Simulation summary

Ni-Ga compound Ni$_{2}$Ga$_{3}$ in P$\bar{3}$m1 / GGA-PBE / lattice constant a 4.071 Å / lattice constant c 4.934 Å / density 7.659 g/cm³ / mean distance to the nearest neighbour 2.454 Å [experiment: a = 4.06, c = 4.9 Å (D5_13 type)]
ordered Ga$_{0.5}$Al$_{0.5}$Sb in R3m, (0001)-plane biaxial strain: -1% / GGA-PBEsol / lattice constant a 4.300 Å / lattice constant c 21.39 Å / density 4.949 g/cm³ / mean distance to the nearest neighbour 2.643 Å / shortest distance from Ga to its first shell of neighbours 2.639 Å / longest distance from Ga to its first shell of neighbours 2.646 Å
SmB5P in P4mm, #99 / GGA-PBE / lattice constant a 4.238 Å / lattice constant c 4.536 Å / density 4.798 g/cm³ / mean distance to the nearest neighbour 1.864 Å
Ti2GeSi3 in C222, -0.75% uniaxial strain along [001] / r²SCAN / lattice constant a 4.853 Å / lattice constant b 8.343 Å / lattice constant c 8.526 Å / density 4.862 g/cm³ / mean distance to the nearest neighbour 2.523 Å / shortest distance from Ti to its first shell of neighbours 2.532 Å